Simulation summary

compound	symmetry	system	method	result
anti-Ruddlesden-Popper Ca4Sb2O	I4/mmm	Fe on Ca's site, site 4c at 0 0.5 0	DFT-HSE06	(-/0) CTL above the VBM 1.53 eV; (-/0) CTL below the CBM 0.02 eV
AgCuAl$_{2}$Te$_{4}$	I$\bar{4}$2m, #121	Cu on the Al site	DFT-HSE06	(2-/-) CTL above the VBM 0.58 eV; (2-/-) CTL below the CBM 0.91 eV